{"formula": "polar orthorhombic (Pca21) Hf0.5Zr0.5O2 with Mg on 6.25% of the cation sites and compensating vacancies on 3.12% of the O sites", "case": "clamped to the polar phase's (111) plane at 0% biaxial strain, in its own lowest orientation, one quasi-random Hf15Zr15Mg2O62 cell", "xc": "LDA", "remark": "not checked against measurements", "relative energy (polar Pca2_1 film = 0) [meV per formula unit]": 0.0}
{"formula": "monoclinic (P21/c) ZrO2", "case": "clamped to the polar phase's (011) plane at +3% biaxial strain, in its own lowest orientation", "xc": "r2SCAN", "remark": "not checked against measurements", "relative energy (polar Pca2_1 film = 0) [meV per formula unit]": -14.6}